HSE06 predicts that Ba₃Cu₂O₉Ru (space group P3̄m1) has a calculated bandgap of 0.64 eV.